First-principles data

NbPdPt (space group Cmcm) by DFT (r2SCAN) → CIELAB lightness L* 78, a* value -1, CIELAB b* 1, chroma C* 1
AuSb2 (space group Pnnm) by r²SCAN+rVV10 → CIELAB lightness L* 84, a* value 0.00, CIELAB b* 0.00, chroma C* 0.00